compound & symmetry & method & theoretical band gap E$_{g}$ [eV] \\
\hline
KY$_{2}$CuTeSe$_{3}$ & Cmcm, #63 & HSE06 & 1.77 \\